Calculated properties

crystal, space group, system, functional, remark, result
Pca2₁ HfO2 with 18.8% Sn on the cation sites, -, "stress-free, one quasi-random Hf26Sn6O64 cell", DFT-HSE06, -, "ε_r^S (static, mean) 22.0; ε_aa(0) at fixed strain, a being the long axis 17.2; static relative permittivity ε_r along the b axis at constant strain 23.0; polar-axis (c) static dielectric constant, strain-clamped 25.8"
gas-phase reaction In(OiPr)3 + NH3 → In(NH2)(OiPr)2 + iPrOH, -, -, CCSD(T)//PBE0-D3(BJ), not checked against measurements; the saddle lies below the separated products; the reactants first form a complex; the barrier from the reactants' complex may be much higher, "one-step enthalpic barrier at 298 K, measured from the isolated reactants -34.6 kJ/mol"
gas-phase dissociative ionization e⁻ + SnEtCl2 → SnCl2⁺ + C2H5 + 2 e⁻, -, -, B2GP-PLYP-D3(BJ)//ωB97X-D3(BJ), not checked against measurements, thermochemical threshold at 0 K 10.78 eV
cubic diamond (C), -, interstitial Ni (Ni(i)), r2SCAN with HSE06 band edges, a lower state may be missing; a further charge may be stable, maximum stable charge state 1 e; minimum stable charge state 0.00 e
2H-MoSe2, -, Y incorporated on the Mo sublattice (YMo), DFT-HSE06, -, "nearest-neighbour Y–Se distance, charge state -3 2.69 Å; Δr(Y) from the lattice site, q = -3 0.01 Å"
p-OSG (SiCOH) with 2 CH3 per 3 Si (cell composition Si27C18O45H54), -, "reaction Si-CH3 + H2O → Si-OH + CH4 of one molecule with one Si-CH3 bond, at one 1.84 Å bond picked for a low transition state, with the attacked Si bonded to 3 O and 1 C, and the leaving C to 3 H and 1 Si at angles of 110°, 111° and 111° to the bond", r2SCAN+rVV10, not checked against measurements; the glass is a bond-switching model; includes a lasting rearrangement of the glass, reactant complex energy with respect to the isolated molecule and the empty glass -0.37 eV
gas-phase dissociative ionization e⁻ + Ru(EtCp)Et(CO) → Ru(EtCp)(CO) + C2H5⁺ + 2 e⁻, -, -, B2GP-PLYP-D3(BJ)//ωB97X-D3(BJ), not checked against measurements, thermochemical threshold at 0 K 11.25 eV
LaOsSi3, I4mm, r2SCAN structure, DFT-PBEsol, -, "product of bulk resistivity and electron mean free path for current along a, with constant mean free path 22.4 ×10⁻¹⁶ Ω m²; ρ₀λ product along c (constant mean free path approximation) 12.3 ×10⁻¹⁶ Ω m²; ρ×λ figure of merit (constant mean free path, from the isotropic average of the conductivity tensor) 17.6 ×10⁻¹⁶ Ω m²"
gaseous SnBr2, -, name: tin dibromide, ωB97X-D3(BJ), -, "harm. freq. (mode 1/3, ascending) 85 cm^-1; harm. freq. (mode 2/3, ascending) 256 cm^-1; harm. freq. (mode 3/3, ascending) 265 cm^-1"
SiHMe3 adsorbed on bare monoclinic ZrO2(-111), -, "coverage 0.75 per nm², intact", HSE06-D3//r2SCAN+rVV10, "not checked against measurements; at best metastable, as a reacted form is lower in r2SCAN+rVV10", "energy of adsorption, negative when adsorption is favorable -1.03 eV"
(01-12) InF3, -, "reaction InCl* + F* + HCl(g) → InCl2* + HF(g) at a top In atom (originally bonded to 6 F), 1.17 nm² cell", r2SCAN+rVV10, not checked against measurements; a state may be metastable, ligand uptake energy (negative = exothermic) 0.02 eV
Ir, Fm-3m, "interstitial H, under 1 bar of H2, if no compound forms", r2SCAN+rVV10 on rescaled r2SCAN geometries, -, "log₁₀ c_eq (dissolved H atoms per host atom, T = 100 °C) -15.9; log₁₀ c_eq (dissolved H atoms per host atom, T = 400 °C) -10.0; log₁₀ c_eq (dissolved H atoms per host atom, T = 800 °C) -7.2"
bare C54-TiSi2(001), -, "tricarbonyl(trimethylenemethane)ruthenium adsorbed, 1.57 nm² cell", transition-state theory on rev-vdW-DF2//r2SCAN+rVV10, not checked against measurements; the slab has a lower form, "Arrhenius activation energy E_a,des for desorption of the intact molecule, T = 250 °C 2.73 eV; log10 of the rate constant for non-dissociative desorption in s⁻¹ at 150 °C -11.7; log10 of the rate constant for non-dissociative desorption in s⁻¹ at 250 °C -5.5; log10 of the rate constant for non-dissociative desorption in s⁻¹ at 350 °C -1.3; log10 of the rate constant for non-dissociative desorption in s⁻¹ at 450 °C 1.7"
gaseous CoF(CO)3, -, name: tricarbonylfluorocobalt, ωB97M-V//ωB97X-D3(BJ), a ground state's spin is unsure, E(singlet) − E(triplet) 0.50 eV
gas-phase reaction HfCp2Cl2 + SiH3NHSiH3 → Hf(N(SiH3)2)Cp2Cl + HCl, -, second reactant: a molecular model of an imide bridge; surface modeled: silicon nitride, transition-state theory with Eckart tunneling on ωB97M-V//ωB97X-D3(BJ), not checked against measurements, decadic logarithm of the fraction of reactive collisions in the infinite-pressure limit at 100 °C -16.6; decadic logarithm of the fraction of reactive collisions in the infinite-pressure limit at 200 °C -14.6; decadic logarithm of the fraction of reactive collisions in the infinite-pressure limit at 300 °C -13.3; decadic logarithm of the fraction of reactive collisions in the infinite-pressure limit at 400 °C -12.3
wurtzite GaN with O on 6.25% of the anion sites and compensating vacancies on 2.08% of the cation sites, -, "stress-free, Ga47N45O3 cell", r2SCAN+rVV10, not checked against measurements, "ε_⊥(0) relative to c at fixed strain 9.34; κ_33 (static, fixed strain) 10.49"
the aqueous reaction HCl + Hf(OH)3(OAl(OH)2(H2O)) → Al(OH)3(H2O) + HfCl(OH)3, -, "undissociated molecules at 1 mol/L in pure water, no explicit solvent", ωB97M-V/SMD//B3LYP-D4, checked against only a few measurements, Gibbs free energy change for the reaction at 25 °C -29.5 kJ/mol; electronic energy change of the reaction -14.1 kJ/mol
the reaction BHCl2* → BCl2* + H* on Cu(111), -, -, RPBE//rev-vdW-DF2, -, apparent activation energy relative to the gas-phase reactant 0.80 eV
m-HfO2, -, "Ba incorporated on the Hf sublattice (BaHf), net spin 1 μB at charge -1 and 0 μB at charge -2", DD-r2SCAN, one charge is never the lowest (negative U), "mass-weighted displacement ΔQ between charge states -1 and -2 5.00 amu^½ Å; max. atomic displacement, -1/-2 0.31 Å"
4H-SiC, -, "K incorporated on the C sublattice (KC), on the 2b site with 4 Si neighbours at a mean 1.88 Å, with the pure elements as reservoirs", DFT-HSE06, a lower state may be missing; not checked against measurements, "formation energy (charge -1, Fermi level at VBM) 15.15 eV"
amorphous SiO2 film surface with an areal OH density of 4.1/nm², -, "reaction O-[C3H9Si]* + HfCp(NMe2)3 → O-Hf(C5H5)(NMe2)2* + [C3H9Si]NMe2 (HfCp(NMe2)3 = (cyclopentadienyl)tris(dimethylamido)hafnium) at a full inhibitor layer of (dimethylamino)trimethylsilane (bound by SiMe3(NMe2) + H* → SiC3H9* + C2H7N; 2.8 per nm²), less one molecule per cell,, 1.45 nm² cell", HSE06-D3(BJ)//r2SCAN+rVV10, not checked against measurements; one patch of a glass that a learned potential made; the slab has a lower form, "apparent barrier (transition state vs. separated reactants) 1.96 eV; activation barrier from the adsorbed state 2.78 eV; ΔE, separated reactants → adsorbed products 0.83 eV; overall energy change of reaction from isolated reactants to isolated products -0.25 eV"
an isolated pair of neutral Fe and Tc atoms, -, "lowest electronic state found, the interaction energy over the bare nuclei's repulsion", scalar-relativistic r2SCAN, not checked against measurements, screening function Φ(R = 0.25 Å) 0.176; screening function Φ(R = 0.3 Å) 0.136; screening function Φ(R = 0.35 Å) 0.106; screening function Φ(R = 0.4 Å) 0.0847; screening function Φ(R = 0.45 Å) 0.0680; screening function Φ(R = 0.5 Å) 0.0553
HN(CH3)2 adsorbed on the W (110) facet, -, -, r2SCAN+rVV10//rev-vdW-DF2, the same calculation in rev-vdW-DF2 missed its lab check, "E_ad (negative = bound) -1.57 eV; formation energy relative to CH4(g), NH3(g) and H2(g) 0.55 eV"
monoclinic (P21/c) HfO2 with Dy on 6.25% of the cation sites and compensating vacancies on 1.56% of the O sites, -, "stress-free, one quasi-random Hf30Dy2O63 cell", r2SCAN+rVV10, not checked against measurements, shortest edge length of the pseudo-cubic unit cell 5.130 Å; length of the middle pseudocubic axis 5.189 Å; largest of the three pseudocubic cell lengths 5.294 Å
surface reaction RhCl(CO)2(ads) + O(ads) → RhCl(CO)(ads) + CO2(ads) on Rh(111) bearing 6.0 preadsorbed O per nm², -, 1.01 nm² cell, harmonic transition-state theory on RPBE//rev-vdW-DF2, "the layer rearranges into a higher form than its reference, and a lower one may exist; the barrier may be too low, as DFT didn't follow the whole path; may be too fast, as any rise to the separated fragments isn't counted", "log10(k_f/s⁻¹) at 200 °C, per site at unit coverages -2.7; log10(k_f/s⁻¹) at 300 °C, per site at unit coverages 0.1; log10(k_f/s⁻¹) at 400 °C, per site at unit coverages 2.0"
amorphous Ta2O5 film surface with an areal OH density of 4.7/nm², -, "reaction O-[C5H13O2Si]* + HfCl4 → O-HfCl3* + [C5H13O2Si]Cl at a full inhibitor layer of trimethoxy(propyl)silane (bound by Si(nPr)(OMe)3 + H* → SiC5H13O2* + CH4O; 1.6 per nm²), 1.27 nm² cell, gas at 10 Pa", transition-state theory on ωB97M-V//r2SCAN+rVV10, not checked against measurements; one patch of a glass that a learned potential made; the slab has a lower form; with estimated vibrations, "log10 of the net rate per site in s⁻¹ at 150 °C, ignoring competing reactions -8.1; log10 of the net rate per site in s⁻¹ at 250 °C, ignoring competing reactions -4.1; log10 of the net rate per site in s⁻¹ at 350 °C, ignoring competing reactions -2.3"
second transition structure along the aqueous pathway for H3PO4-facilitated Si–O scission by water in SiO2 modeled as a Si(OH)2F-OSiH3 cluster, -, "3 further explicit waters, etchant at 1 mol/L, associative path; at this point: H transfer", ωB97M-V/SMD//B3LYP-D4, -, Wiberg bond order between the central Si and the leaving O 0.52; charge of the central Si in Knizia's intrinsic atomic orbital scheme 1.93 e; IAO atomic charge on the departing O atom -1.00 e
low-density a-InGaZnO4 (ρ = 5.53 g/cm³), -, "O atom (bonded to 1 In and 3 Zn; 2.46 Å from the defect) at an O vacancy (charge +2; the missing O was bonded to 2 Ga and 3 Zn; nearest metals Zn at 2.1 Å, Ga at 2.2 Å, Zn at 2.4 Å, Zn at 2.4 Å and Ga at 2.8 Å)", DFT-r2SCAN, "not checked against measurements; a learned potential made the glass; includes a lasting rearrangement of the glass; without the cell's charged background, about 0.2 eV higher per unit of positive charge; with the core hole its sign may differ", initial-state oxygen 1s core-electron binding energy minus its mean value in the film without defects 0.13 eV; initial-state O 1s core-level binding energy shift relative to the same atom in the defect-free structure 0.26 eV
amorphous phase of In-Ga-Zn-O with 4:1:1 cation stoichiometry, -, "O atom (bonded to 2 In and 2 Ga; 3.63 Å from the defect) at interstitial H (charge +1; as a hydroxyl; nearest metals Zn at 2.2 Å, Zn at 2.3 Å, In at 2.7 Å, In at 2.7 Å and In at 2.8 Å)", DFT-r2SCAN, "not checked against measurements; a learned potential made the glass; includes a lasting rearrangement of the glass; without the cell's charged background, about 0.2 eV higher per unit of positive charge; with the core hole its sign may differ", initial-state oxygen 1s core-electron binding energy minus its mean value in the film without defects 0.40 eV; initial-state O 1s core-level binding energy shift relative to the same atom in the defect-free structure 0.05 eV
diamond cubic Si, -, "Pt-O pair (Pt(Si)–O(i)), charge -1, spin 1/2, about Cs symmetry, nucleus: O with 2 Si at 1.61 to 1.63 Å, part of the defect, 3.02 Å from the atom with the most spin", r2SCAN on HSE06 geometries, sensitive to the k-mesh; in a test radical the isotropic part was over 25% off the all-electron value, isotropic hyperfine parameter a for ¹⁷O 1.18 MHz; anisotropic part b of the ¹⁷O hyperfine interaction (A∥ = a_iso + 2b) -0.07 MHz
antipolar orthorhombic (Pbca) HfO2 with Sn on 12.5% of the cation sites, -, "stress-free, one quasi-random Hf28Sn4O64 cell", DFT (LDA), not checked against measurements, shortest edge length of the pseudo-cubic unit cell 4.952 Å; length of the middle pseudocubic axis 5.005 Å; largest of the three pseudocubic cell lengths 5.175 Å
reaction cyclo[C(C)CCHCHCH]* → cyclo[CCCHCHCH]* + C* on Al/Ni-terminated NiAl(110), -, -, optB88-vdW//rev-vdW-DF2, not checked against measurements, ΔE_rxn (species adsorbed separately) 0.14 eV